First-principles data

compound  space group  case  theory  remark  result
amorphous SiO2 with 4.1 OH per nm²  -  reaction [C4H12NSi]* + Mo(C6H6)2 → [C4H12NSi]Mo(C6H6)* + C6H6 at a full inhibitor layer of bis(dimethylamino)dimethylsilane (bound by SiMe2(NMe2)2 + H* → SiC4H12N* + C2H7N; 2.1 per nm²), less one molecule per cell,, 1.45 nm² cell, gas at 10 Pa  transition-state theory on HSE06-D3(BJ)//r2SCAN+rVV10  not checked against measurements; from a constrained structure, not a true saddle; one patch of a glass that a learned potential made; the reference layer relaxed to a lower form; the slab has a lower form; with estimated vibrations  log10 of the rate constant from the adsorbed state in s⁻¹ at 250 °C -15.6
amorphous InGaZnO4 (cooled at 3 K/ps)  -  O atom (bonded to 1 In, 1 Ga and 2 Zn at 1.88 to 2.57 Å), defect-free, quenched sample 8  LAK on r2SCAN geometries  such values missed their lab check; a learned potential made the glass  C_Q(¹⁷O) 3.58 MHz
EI fragmentation ZrCl + e⁻ → Cl⁺ + Zr + 2e⁻ in the gas phase  -  -  PBE0-D3(BJ)//ωB97X-D3(BJ)  not checked against measurements; a ground state's spin is unsure; an atom's spin-orbit lowering may be too small  thermochemical threshold at 0 K 17.98 eV
sapphire (Al<sub>2</sub>O<sub>3</sub>)  -  Cr<sub>Al</sub> defect, charge 0, spin 3/2, about C3 symmetry, nucleus: O with 3 Al at 1.85 to 1.99 Å and 1 Cr at 1.99 Å, 1.99 Å from the atom with the most spin, mean of 3 alike  HSE06  -  local p-channel spin population (PAW-sphere projection) -0.004 electrons
bare wurtzite ZnO(10-10)  -  ordered monolayer of the phosphonic acid C12H27O3P (R-PO(OH)2 → RPO3H* + H*, R = dodecyl, H* on a surface anion)  rev-vdW-DF2  not checked against measurements; a small difference, which magnifies errors; at one density or more, protons moved, so the layer isn't quite the equation's product  ΔE per added molecule (2.39 → 2.98 molecules/nm², ΔE < 0 favorable) -3.5 eV
the gas-phase dissociative ionization e⁻ + SeO(OH)2 → SeO(OH) + OH⁺ + 2 e⁻  -  -  ωB97M-V//ωB97X-D3(BJ)  not checked against measurements  thermochemical threshold at 0 K 15.81 eV
α-AlF<sub>3</sub>(01-12) decorated with a single added AlF<sub>3</sub> unit  -  reaction Al(hfac)* + 2 F* → AlF2(hfac)(g) at the added Al atom (originally bonded to 5 F), cell area 1.92 nm²  HSE06-D3(BJ)//r2SCAN+rVV10  not checked against measurements; a state may be metastable  energy required for desorption of the etch product 2.63 eV
reaction intermediate of Ni(CH<sub>2</sub>CHCH<sub>2</sub>)<sub>2</sub> + Al(CH<sub>3</sub>)<sub>3</sub> → Ni(CH<sub>2</sub>CHCH<sub>2</sub>)(CH<sub>3</sub>) + Al(CH<sub>2</sub>CHCH<sub>2</sub>)(CH<sub>3</sub>)<sub>2</sub> (ligand exchange, gas phase)  -  spin multiplicity 1, containing both the breaking and the forming bonds  ωB97X-D3(BJ)  -  ΔS(298 K, 1 bar) relative to separated reactants -190.4 J/(mol K); length of the extra nickel-aluminum bond connecting the two reaction partners 2.62 Å; Mayer bond order for the additional inter-reactant Ni-Al bond 0.16; Hirshfeld charge of the first reactant fragment 0.14 e
gas-phase reaction MoO2Cl2 → MoO2Cl + Cl  -  -  a collision-limit estimate on CCSD(T)//PBE0-D3(BJ)  not checked against measurements  upper-limit estimate of log10(k<sub>∞</sub> / s⁻¹) at T = 200 °C -26.8; upper-limit estimate of log10(k<sub>∞</sub> / s⁻¹) at T = 300 °C -19.1; upper-limit estimate of log10(k<sub>∞</sub> / s⁻¹) at T = 400 °C -13.7
breakdown of SiCl(CH3)2 already adsorbed on ruthenium (0001) into SiClCH3* and CH3*  -  -  harmonic transition-state theory on rev-vdW-DF2  this method missed its lab check on barriers  log10(k<sub>f</sub>/s⁻¹) at 200 °C 9.7; log10(k<sub>f</sub>/s⁻¹) at 300 °C 10.1; log10(k<sub>f</sub>/s⁻¹) at 400 °C 10.4; log10 of the reverse rate coefficient in s⁻¹ per surface site at 300 °C, for unit coverages of the reacting species 5.5
(001) face of bare monoclinic HfO<sub>2</sub>  -  ordered monolayer of the thiol C4H10S (R-SH → RS* + H*, R = butyl, H* on a surface anion), Γ = 3.79 molecules nm⁻², 1/cell  BEEF-vdW on rev-vdW-DF2 geometries  not checked against measurements  per-molecule reaction energy ΔE<sub>r</sub> (from the uncoated surface and gaseous reactant, ΔE<sub>r</sub> < 0 favorable) -1.14 eV
gaseous TeS⁺  -  doublet, cation of: tellurium monosulfide  ωB97X-D3(BJ)  -  Hirshfeld charge on Te 0.76 e; Hirshfeld charge on S 0.24 e; Hirshfeld spin density on Te 0.61; Hirshfeld spin density on S 0.39
SiH<sub>4</sub> on clean β-Si<sub>3</sub>N<sub>4</sub>(0001)  -  coverage 0.67 per nm², reacted: split into SiH3 (on N and Si) and H (on Si), 1 Si-H bond opened  rev-vdW-DF2//r2SCAN+rVV10  not checked against measurements; the surface is metastable, as it has a lower form; other products may be lower  adsorption energy with surface reaction, referenced to the gas-phase molecule (exothermic negative) -3.66 eV
isolated Zn⁰–Zn⁰ atom pair  -  lowest-energy spin-unrestricted solution found  scalar-relativistic r2SCAN  -  expectation value of S² at a separation of 1.2 Å 2.01; expectation value of S² at a separation of 1.3 Å 2.01; expectation value of S² at a separation of 1.4 Å 2.01; expectation value of S² at a separation of 1.5 Å 0.00; expectation value of S² at a separation of 1.6 Å 0.00; expectation value of S² at a separation of 1.8 Å 0.00
Ni  Fm-3m, #225  Au solute atom at the (111) surface, Au adatom bound to the {100}-microfaceted (A) step of unreconstructed (557), terrace width 12.0 Å, Au spacing 7.3 Å along the step  GGA-PBEsol  converged only to about 0.04 eV  WF shift vs. the pristine surface -0.02 eV
AlN  -  As<sub>N</sub> defect, +2 charge state with 2 unpaired e⁻  HSE06  rough, as its electronic state depends on the k-points  As self-force constant along the softest principal axis 10.6 eV/Å²; As self-force constant in the principal direction of intermediate stiffness 11.3 eV/Å²; largest eigenvalue of the on-site force-constant matrix of As 14.0 eV/Å²